Simulation summary

BiSc$_3$O$_6$ (R3, rhombohedral); GGA-PBEsol; mean electronic relative permittivity: 5.618; long-wavelength refractive index (mean over directions): 2.370; birefringence (extraordinary less ordinary index): -0.066
Ga2Te5 (I4/m); GGA-PBEsol (remark: doubtful); mean electronic relative permittivity: 17.41; long-wavelength refractive index (mean over directions): 4.172
TiZrHf$_2$O$_8$ (P$\bar{4}$2m, tetragonal); GGA-PBEsol; mean electronic relative permittivity: 5.649; long-wavelength refractive index (mean over directions): 2.377; birefringence (extraordinary less ordinary index): 0.000
rock-salt CsH (Fm-3m); GGA-PBEsol; mean electronic relative permittivity: 3.294
potassium hydrogen difluoride (I4/mcm, tetragonal); LDA; mean electronic relative permittivity: 2.027; long-wavelength refractive index (mean over directions): 1.424; birefringence (extraordinary less ordinary index): -0.021; vs experimental value: refractive index = 1.327 (at 589 nm, least principal value)